DFT results

* Cd2 F8 Mg1 Pb1 (space group P2/m): r2SCAN meta-GGA E_f -2.78 eV atom⁻¹
* TaV5S2 (space group Immm): r2SCAN meta-GGA Im ε_inter at ħω = 0.5 eV 72, Im ε_inter at ħω = 0.75 eV 51, Im ε_inter at ħω = 1 eV 42, Im ε_inter at ħω = 1.25 eV 38, Im ε_inter at ħω = 1.5 eV 30, Im ε_inter at ħω = 2 eV 25
* Au1 F1 (space group P21/m): r2SCAN+rVV10 ρλ figure of merit along the worst transport axis 578 ×10⁻¹⁶ Ω m²
* Mg1 Y1 Zr1 (space group Pmmn): r2SCAN meta-GGA zz component of the Y electric-field-gradient tensor in its principal axis system 2.58 ×10²¹ V/m², Y quadrupolar asymmetry parameter η_Q 0.20, zz component of the Mg electric-field-gradient tensor in its principal axis system 0.63 ×10²¹ V/m², Mg quadrupolar asymmetry parameter η_Q 0.65, Mg quadrupolar coupling magnitude 3.02 MHz, highest-frequency Mg NQR line 0.847 MHz
* Cu2 Ni3 Zn2 (space group C2/m): r2SCAN meta-GGA compression modulus 169 GPa
* Heusler Au2ZrIn (space group Fm-3m): r2SCAN meta-GGA closest Au–In contact distance 2.93 Å, closest Au–Zr contact distance 2.93 Å
* Cl6 Cs1 Mn1 Sc1 (space group P312): HSE06 hybrid DFT magnitude of the largest Mn magnetic moment within atomic spheres 4.50 μ_B
* Co1 Si1 Y1 (space group Pnma): r2SCAN meta-GGA average spin moment m_s per Co site including the moments it induces 0.82 μ_B